When Ca₃CdO₄ (space group Pmmm) is calculated with DFT (PBEsol) (remark: doubtful), the hole effective mass (harmonic mean over directions) is 1.036 m_e.

We ran GAM on CuS₂O₇ (space group P1̄) (remark: doubtful: the gap is so narrow that the bands may be inverted) and found that its hole effective mass (harmonic mean over directions) is 5.378 m_e.

We ran r²SCAN+rVV10 on SnO (stannous oxide) (space group Pmn2₁) (-1% (100) biaxial strain) and found that its hole effective mass (harmonic mean over directions) is 0.750 m_e, its ΔE vs. the undeformed cell is 0.949 meV/atom and its mean in-plane normal stress in the tension-positive convention is -0.413 GPa.

When RbPbCl₃ (rubidium lead trichloride) (space group R3̄) is calculated with DFT (r2SCAN), the hole effective mass (harmonic mean over directions) is 3.554 m_e.

When ordered Sn₀.₅Si₀.₅O₂ (space group P312) (+3% (0001) biaxial strain) is calculated with mBJ (remark: doubtful), the hole effective mass (harmonic mean over directions) is 5.896 m_e.

We ran HSE06+D3 on C₅FeO₅ (space group C2/c) (P = 1.5 GPa) (remark: doubtful) and found that its hole effective mass (harmonic mean over directions) is 5.486 m_e.

When C₉H₈ClNO₃ (space group P1̄) is calculated with rVV10 (remark: doubtful), the hole effective mass (harmonic mean over directions) is 4.579 m_e.

When foordite tin niobate (-3.6% uniaxial deformation along [100]) is calculated with DFT (PBEsol), the hole effective mass (harmonic mean over directions) is 0.793 m_e, the ΔE vs. the undeformed cell is 7.323 meV/atom and the axial stress under uniaxial loading (tensile positive) is -4.795 GPa.

We ran r²SCAN+D3(BJ) on C₁₆H₁₁ClO (space group P1) and found that its hole effective mass (harmonic mean over directions) is 2.614 m_e.

When Lu₂SSe₂ (space group C2) is calculated with PBEsol+D3(BJ), the hole effective mass (harmonic mean over directions) is 0.336 m_e.

When C10H8I2N2Pt (space group C2/c) is calculated with HISS+SOC (remark: doubtful), the hole effective mass (harmonic mean over directions) is 1.821 m_e.

When HfSi₂O₆ (space group C222) (P = 20 GPa) is calculated with mBJ, the hole effective mass (harmonic mean over directions) is 1.371 m_e.

We ran DFT (r2SCAN) on Li4Ga2Al2Se3S5 (space group P1) and found that its hole effective mass (harmonic mean over directions) is 0.692 m_e.

We ran DFT (PBEsol) on Na₂CdSiSeS₃ (space group Cmm2) and found that its hole effective mass (harmonic mean over directions) is 0.942 m_e and its E − E(Cm ordering) is 1.156 meV/atom.

We ran DFT (r2SCAN) on MgCrF₅ (space group C2/c) (lattice parameters set to MnCrF₅ values) and found that its hole effective mass (harmonic mean over directions) is 4.794 m_e and its maximum atom-resolved spin moment is 2.855 μB.

When delafossite AgAlO2 (space group R-3m) (-1.5% uniaxial strain along [11-20]) is calculated with HLE16 (remark: doubtful), the hole effective mass (harmonic mean over directions) is 1.780 m_e.